Computed values

Formula  Symmetry  Case  Method  Remark  Result
ZrV3O8  C2/m  ε_[010] = -3%, uniaxial  PBE+U  -  net magnetization 0.25 μB/atom
titanium dioxide(B)  C2/m  -3% biaxial strain in (001), no Poisson relaxation  GGA-PBEsol  -  energy relative to the unstrained structure 34.27 meV/atom; direction-averaged in-plane stress σip (positive for tension) -15.90 GPa
FeCo3  Cmmm  -  MACE-MPA-0 (machine-learned potential)  -  volume per atom 11.2 Å³ per atom
BaSrHfZrO6  Pmmm  -  GGA-PBE  doubtful  harmonic average of the effective mass of holes over crystal directions 1.278 m_e
zinc silicon nitride (ZnSiN2)  P2_1/c  -  GGA-PBE  -  shortest Zn–X distance (X in the first shell) 1.984 Å; distance from zinc to the furthest atom in its first coordination sphere 2.118 Å
GaSn11  Cm  -  GGA-PBEsol  -  volume per atom 26.1 Å³ per atom
Li3AgCl3Br  I4mm  +2% [110] uniaxial strain, lateral dimensions fixed  HSE06@PBE  -  calculated minimum vertical band gap 4.751 eV
Al4PAs2Sb  Pm  +2.4% [001] uniaxial strain, lateral dimensions fixed  DFT-LDA  -  energy relative to the unstrained structure 5.401 meV/atom; uniaxial tensile stress (negative in compression) 3.070 GPa